- tetragonal Mo5Si3 [I4/mcm]: optB88-vdW//rev-vdW-DF2 formation energy from the elements -0.30 eV per atom; vs measured: formation enthalpy = -67 kcal/mol (T1 tetragonal)
- CdI2-type VI2 [P-3m1]: RPBE//rev-vdW-DF2 (remark: not checked against measurements; open d shells are described poorly without a U) formation energy from the elements (from solid V and I₂ gas) -0.52 eV per atom